A (20-1)-oriented surface of Gd2AlGe2 (gadolinium aluminum germanide) (C2/c, monoclinic) (terminated by Gd over Ge) was studied in r²SCAN, where its tensile surface stress averaged over directions equals 0.8 N/m.

A (101)-oriented surface of MoSi2-type Ti2Zn (terminated by Ti over Zn) was studied in r²SCAN, where its tensile surface stress averaged over directions equals 4.1 N/m.

A (101)-oriented surface of GeTaS3 (Pnma, orthorhombic) (terminated by Ge over S and S) was studied in r2SCAN+rVV10, where its tensile surface stress averaged over directions equals 0.2 N/m.

A (111)-oriented surface of BaSrCa2Te4 (barium strontium calcium telluride) (P2/m, monoclinic) (terminated by BaSrCa2Te4 over BaSrCa2Te4) was studied in r2SCAN+rVV10, where its tensile surface stress averaged over directions equals 0.7 N/m.

Within r²SCAN, a (10-10)-oriented surface of ψ-Au3In2 (terminated by a half layer of Au over AuIn) is found to have a tensile surface stress averaged over directions of 1.1 N/m.

Within r2SCAN+U, a (001)-oriented surface of CaFe3O5 (calcium iron oxide) (Cmcm, orthorhombic) (terminated by a half layer of Fe over O) is found to have a tensile surface stress averaged over directions of 0.9 N/m.

Within r²SCAN, the (10-1) surface of TmP5 (P21/m) (ending in 2 P over TmP2) (remark: 4f levels left out) is found to have a tensile surface stress averaged over directions of 0.3 N/m.

A (100)-oriented surface of Ba2Ru3O9 (barium ruthenium oxide) (I23, cubic) (terminated by a half layer of Ba over a half layer of O, a half layer of O, a half layer of Ba and RuO3) was studied in r²SCAN, where its tensile surface stress averaged over directions equals 0.7 N/m.